Computed values

* BeMnPCl [Cm]: rev-vdW-DF2 calculated energy band gap 0.3 eV
* CSi7 [Pm], -4.5% uniaxial strain along [100]: TPSS density of states within about 0.2 eV of the Fermi energy 0.076 states/eV per atom
* BSb [F-43m]: r2SCAN+D4 hole effective mass mh* harmonically averaged over directions 0.196 m₀
* TaW [Cmmm], -3.6% biaxial strain in the (100) plane, other dimensions held: CHGNet 0.3.0 (machine-learned potential) (remark: without LO-TO splitting) highest-frequency Γ mode without LO–TO splitting 142 1/cm
* Cd2AsCl [R3m], +2.4% biaxial strain in the (0001) plane: WC lowest ω_opt(Γ) (< 0 if imaginary) 23.11 1/cm
* ScInN2 [R-3m]: r²SCAN formation enthalpy -1.0 eV/atom
* Pb₂CrSe₂Te [P3m1]: r²SCAN density of states within about 0.2 eV of the Fermi energy 0.293 states/eV per atom, electron spin polarization in an energy window around EF -2.80 %, maximum atom-resolved spin moment 3.376 μ_B
* YScAl₂O₆ [P2₁/c]: PET-OMAD-S+D3(BJ) (machine-learned potential) cell volume per atom 11 Å³/atom
* Pt3PdGeSi3 [Pm], -1.5% biaxial strain in the (100) plane: GGA-PBEsol cell volume per atom 15 Å³/atom
* BiIn₃O₆ [R3], +2.4% biaxial strain in the (11-20) plane: MACE-MPA-0 (machine-learned potential) ΔE vs. the undeformed cell 8.561 meV atom⁻¹, direction-averaged in-plane stress σip (positive for tension) 3.958 GPa
* InBAlN3 [P3m1]: PET-MAD-S 1.6 (machine-learned potential) formation enthalpy -0.5 eV/atom
* TaMoC₂ [P4/mmm]: r²SCAN incompressibility 341 GPa